CaPtGe in Pnma; the Boltzmann equation for a metal (on r2SCAN's electron-phonon coupling, with PBEsol's spin-orbit correction); mean free path of electrons at 300 K in r2SCAN, with any correction for spin-orbit coupling: 6.1 nm; phonon-limited resistivity at 300 K: 34.75 μΩ cm; resistivity at 300 K of a square wire 8 nm wide in r2SCAN, with any correction for spin-orbit coupling: 35.9 μΩ cm; Drude lifetime of the electrons at 300 K in r2SCAN, with any correction for spin-orbit coupling: 9.8 fs; ratio of the highest to the lowest resistivity by direction in r2SCAN, with any correction for spin-orbit coupling: 2.08; phonon-limited resistivity at 300 K along the best direction in r2SCAN, with any correction for spin-orbit coupling: 24.22 μΩ cm
ScHf3N2(10-12) slab in P-3m1; r2SCAN meta-GGA; surface energy: 2.1 J/m²
DyPaO4(101) slab in P4/mmm; r2SCAN meta-GGA; surface energy: 1.0 J/m²
ZnBe2S3 in Fdd2; AMSET without the carriers' screening of phonons (r2SCAN's bands fitted to HSE06's, with spin-orbit coupling); mobility of electrons at 600 K by AMSET: 46 cm²/(V s); peak power factor with electrons at 600 K by AMSET: 13.5 μW/(cm K²); Seebeck coefficient with 10¹⁹ electrons per cm³ at 600 K by AMSET: -317 μV/K; peak figure of merit with electrons at 600 K for an assumed lattice: 0.44; mobility of electrons at 600 K by AMSET along the second-best axis: 52 cm²/(V s); rate at which polar phonons scatter electrons in the pure crystal at 600 K: 91.5 per ps
Li2CdGe in Fm-3m; r2SCAN meta-GGA; net moment: 0.0 μB per atom
ZrMnSi in Pnma; r2SCAN+rVV10; energy of formation: -0.8 eV per atom
Hf5C4N in C2/m; r2SCAN, from the optical spectrum; plasma energy of the free electrons: 4.86 eV
Hf3GeN in Cmcm; isotropic Eliashberg theory in r2SCAN; superconducting temperature by isotropic Eliashberg theory: 0.4 K